Computed values

HfZr2Rh2PdAl3 (Amm2, orthorhombic) by r2SCAN -> density of electronic states at εF 0.47 per eV per atom
CuGeSe3 (C2/m, monoclinic) by r2SCAN+rVV10 -> elastic constant C44 19.9 GPa, elastic constant C55 14.7 GPa, elastic constant C66 14.9 GPa, elastic constant C15 0.7 GPa, elastic constant C25 6.0 GPa, elastic constant C35 1.6 GPa
rutile-type CaBr2 (P42/mnm, tetragonal) by r2SCAN+rVV10 -> hole effective mass in the ab plane 1.6 m0, c-axis hole effective mass 2.1 m0
Zr3Cu5 (P4/mmm, tetragonal) by r2SCAN -> mean atomic volume 16 Å^3/atom
Zr2Se3 (C2/c, monoclinic) by r2SCAN -> absorption cross section per particle volume (C_abs/V) for a small sphere immersed in water, 400 to 700 nm 17 μm²/μm³, absorption cross section per particle volume (C_abs/V) for a small sphere immersed in water, 700 to 1350 nm 15 μm²/μm³
ordered Ba0.5Sr0.5F2 (P4/mmm, tetragonal) by r2SCAN -> distance to the convex hull 17 meV per atom, cohesive energy per atom 5.42 eV per atom, D_calc 4.64 g cm⁻³
C4H12AgNS5 (Cc, monoclinic) by r2SCAN+rVV10 shifted to the HSE06 gap -> static index of refraction (electronic only) 1.96, ε_inf 3.85, index of refraction n for 589 nm light 2.05, Δn(λ → ∞) 0.162, birefringence value (Δn) at λ = 589 nm 0.234, νd 12
Pt8Ga2As (P4/mmm, tetragonal) by r2SCAN -> absorption cross section per particle volume (C_abs/V) for a small sphere immersed in water, 400 to 700 nm 9.7 μm²/μm³, absorption cross section per particle volume (C_abs/V) for a small sphere immersed in water, 700 to 1350 nm 1.8 μm²/μm³
IrPt (P4/nmm, tetragonal) by r2SCAN -> shortest Ir–Ir bond length 2.65 Å, shortest Pt–Pt bond length 2.74 Å
InSnTe2 (R-3m, rhombohedral) by r2SCAN+rVV10 -> partial DOS of In 5s states at EF per eV and In atom 0.45, partial DOS of In 5p states at EF per eV and In atom 0.12, partial DOS of Sn 5s states at EF per eV and Sn atom 0.085, partial DOS of Sn 5p states at EF per eV and Sn atom 0.30, partial DOS of Te 5s states at EF per eV and Te atom 0.020, partial DOS of Te 5p states at EF per eV and Te atom 0.34
Ti4Fe2In5 (P2/m, monoclinic) by r2SCAN -> NN Ti–Fe separation 2.47 Å, NN Fe–In separation 2.76 Å, shortest In–In bond length 2.95 Å
Hf2ZrNb (P4/mmm, tetragonal) by r2SCAN -> free-carrier plasma energy without interband screening 4.82 eV, lowest bare plasma energy over all polarisations 4.29 eV, first (lowest) plasmon energy 18.24 eV, localised surface plasmon Q factor (−ε1/ε2) for 633 nm light 0.71, percentage of solar radiation absorbed by an opaque slab 35 %, luminous transmittance T_lum for a 10 nm thin film 40 %